{"compound": "gas-phase reaction PMe2(OtBu) → PMe2 + OtBu", "method": "ωB97M(2)//PBE0-D3(BJ)", "remark": "not checked against measurements", "bond dissociation enthalpy at 298 K [kJ/mol]": 364.8}
{"compound": "the gas-phase reaction GeMe2F2 → GeMe2F + F", "method": "PBE0-D3(BJ)", "bond dissociation enthalpy at 298 K [kJ/mol]": 541.8, "reaction entropy at 298 K and 1 bar [J/(mol K)]": 148}
{"compound": "the gas-phase reaction SeMe(NCO) → SeMe + NCO", "method": "CCSD(T)//PBE0-D3(BJ)", "remark": "not checked against measurements", "bond dissociation enthalpy at 298 K [kJ/mol]": 251.2}
{"compound": "the gas-phase reaction Ga(NH2)(NMe2)2 → Ga(NMe2)2 + NH2", "method": "ωB97M-V//PBE0-D3(BJ)", "remark": "not checked against measurements", "bond dissociation enthalpy at 298 K [kJ/mol]": 370.2, "Gibbs energy of reaction at 298 K and 1 bar [kJ/mol]": 322, "Gibbs energy of reaction at 500 K and 1 bar [kJ/mol]": 289, "Gibbs energy of reaction at 700 K and 1 bar [kJ/mol]": 257}
{"compound": "gas-phase reaction ZnFCl → ZnCl + F", "method": "ωB97M-V//PBE0-D3(BJ) in PySCF", "bond dissociation enthalpy at 298 K [kJ/mol]": 498.2}
{"compound": "gas-phase reaction B(SMe)3 → B(SMe)2 + SMe", "method": "PBE0-D3(BJ)", "remark": "not checked against measurements", "bond dissociation enthalpy at 298 K [kJ/mol]": 401.6, "reaction entropy at 298 K and 1 bar [J/(mol K)]": 196}
{"compound": "gas-phase reaction CoEt(CO)4 → CoEt(CO)3 + CO", "method": "ωB97M(2)//PBE0-D3(BJ)", "remark": "this method missed its lab check", "bond dissociation enthalpy at 298 K [kJ/mol]": 105.9}
{"compound": "gas-phase reaction Mg(tBu)2 → Mg(tBu) + tBu", "method": "CCSD(T)//PBE0-D3(BJ)", "remark": "not checked against measurements", "bond dissociation enthalpy at 298 K [kJ/mol]": 198.2}
{"compound": "gas-phase reaction AlCl2(NEtMe) → AlCl2 + NEtMe", "method": "PBE0-D3(BJ)", "remark": "not checked against measurements", "bond dissociation enthalpy at 298 K [kJ/mol]": 365.5, "reaction entropy at 298 K and 1 bar [J/(mol K)]": 187}
{"compound": "the gas-phase reaction SnMe(OH)3 → SnMe(OH)2 + OH", "method": "ωB97M(2)//PBE0-D3(BJ)", "remark": "not checked against measurements", "bond dissociation enthalpy at 298 K [kJ/mol]": 392.0}
{"compound": "gas-phase reaction GaHI2 → GaI2 + H", "method": "PBE0-D3(BJ)", "remark": "not checked against measurements", "bond dissociation enthalpy at 298 K [kJ/mol]": 285.6, "reaction entropy at 298 K and 1 bar [J/(mol K)]": 117}
{"compound": "gas-phase reaction SnF3 → SnF2 + F", "method": "r2SCAN-D4//PBE0-D3(BJ)", "bond dissociation enthalpy at 298 K [kJ/mol]": 275.3}
{"compound": "the gas-phase reaction SiH3F → SiH2F + H", "method": "PBE0-D3(BJ)", "bond dissociation enthalpy at 298 K [kJ/mol]": 372.8, "reaction entropy at 298 K and 1 bar [J/(mol K)]": 126}
{"compound": "the gas-phase reaction Pb(OiPr)4 → Pb(OiPr)3 + OiPr", "method": "ωB97M(2)//PBE0-D3(BJ)", "remark": "not checked against measurements", "bond dissociation enthalpy at 298 K [kJ/mol]": 215.6}
{"compound": "gas-phase reaction CuEt → Cu + Et", "method": "ωB97M-V//PBE0-D3(BJ)", "bond dissociation enthalpy at 298 K [kJ/mol]": 217.6, "Gibbs energy of reaction at 298 K and 1 bar [kJ/mol]": 178, "Gibbs energy of reaction at 500 K and 1 bar [kJ/mol]": 151, "Gibbs energy of reaction at 700 K and 1 bar [kJ/mol]": 124}
{"compound": "gas-phase reaction MgCp(tBu) → MgCp + tBu", "method": "ωB97M(2)//PBE0-D3(BJ)", "remark": "not checked against measurements", "bond dissociation enthalpy at 298 K [kJ/mol]": 204.1}
{"compound": "the gas-phase reaction SiF4(NH3) → SiF4 + NH3", "method": "ωB97M-V//PBE0-D3(BJ)", "remark": "not checked against measurements", "bond dissociation enthalpy at 298 K [kJ/mol]": 35.0, "Gibbs energy of reaction at 298 K and 1 bar [kJ/mol]": -6, "Gibbs energy of reaction at 500 K and 1 bar [kJ/mol]": -33, "Gibbs energy of reaction at 700 K and 1 bar [kJ/mol]": -60}
{"compound": "gas-phase reaction Mg(nPr)2 → Mg(nPr) + nPr", "method": "ωB97M(2)//PBE0-D3(BJ)", "remark": "not checked against measurements", "bond dissociation enthalpy at 298 K [kJ/mol]": 239.9}
{"compound": "gas-phase reaction SbH2(NEt2) → SbH2 + NEt2", "method": "ωB97M-V//PBE0-D3(BJ)", "remark": "not checked against measurements", "bond dissociation enthalpy at 298 K [kJ/mol]": 194.2, "Gibbs energy of reaction at 298 K and 1 bar [kJ/mol]": 143, "Gibbs energy of reaction at 500 K and 1 bar [kJ/mol]": 108, "Gibbs energy of reaction at 700 K and 1 bar [kJ/mol]": 75}
{"compound": "gas-phase reaction TaCl4(acac) → TaCl4 + acac", "system": "acac: acetylacetonato", "method": "r2SCAN-D4//PBE0-D3(BJ)", "remark": "not checked against measurements", "bond dissociation enthalpy at 298 K [kJ/mol]": 414.1}
{"compound": "gas-phase reaction P(SH)3 → P(SH)2 + SH", "method": "ωB97M(2)//PBE0-D3(BJ)", "remark": "not checked against measurements", "bond dissociation enthalpy at 298 K [kJ/mol]": 257.9}
{"compound": "gas-phase reaction SbH2I → SbH2 + I", "method": "CCSD(T)//PBE0-D3(BJ)", "bond dissociation enthalpy at 298 K [kJ/mol]": 202.8}
{"compound": "gas-phase reaction Ti(NHtBu)(NMe2)3 → Ti(NMe2)3 + NHtBu", "method": "r2SCAN-D4//PBE0-D3(BJ)", "remark": "not checked against measurements", "bond dissociation enthalpy at 298 K [kJ/mol]": 352.3}
{"compound": "gas-phase reaction In(NHtBu)3 → In(NHtBu)2 + NHtBu", "method": "ωB97M-V//PBE0-D3(BJ)", "remark": "not checked against measurements", "bond dissociation enthalpy at 298 K [kJ/mol]": 279.0, "Gibbs energy of reaction at 298 K and 1 bar [kJ/mol]": 220, "Gibbs energy of reaction at 500 K and 1 bar [kJ/mol]": 177, "Gibbs energy of reaction at 700 K and 1 bar [kJ/mol]": 134}